{"compound": "MnPtNi2", "space_group": "I-4m2", "method": "DFT (r2SCAN)", "volume [Å³ per atom]": 13}